Calculated properties

Task: estimate the LAK on r2SCAN geometries result for an In atom (bonded to 6 O at 2.07 to 2.38 Å) (the higher in coupling of 2 such) in amorphous In-Zn oxide (In:Zn = 2:1) (defect-free, quenched sample 7) (remark: such values missed their lab check, which had only other elements; a learned potential made the glass; the sign means little, as η is near 1).
Answer: C_Q(¹¹⁵In) 245 MHz